Simulation summary

[r2SCAN+rVV10] RbNpTeSe (space group R3m): band centre from the valence band top (filled shells, Te 5s) = -10.59 eV, electrons per atom (filled shells, Te 5p) = 4.7, band centre from the valence band top (filled shells, Te 5p) = -2.21 eV, electrons per atom (filled shells, Se 4p) = 4.8, band centre from the valence band top (filled shells, Se 4p) = -2.95 eV
[r2SCAN+rVV10] triclinic C28H32N6 (space group No. 2): gap slope with pressure = -115 meV/GPa, computed gap slope with log volume = 1.28 eV, computed least direct gap slope with log volume = 1.20 eV, hydrostatic bulk modulus = 11.2 GPa
[r2SCAN+rVV10] monoclinic Rb3CaCe2Se6 (space group No. 12): band centre from the Fermi level (filled shells, Se 4p) = -1.97 eV
[r2SCAN] tetragonal Mg4RhZn3 (space group No. 123): states at the Fermi level = 0.29 per eV per atom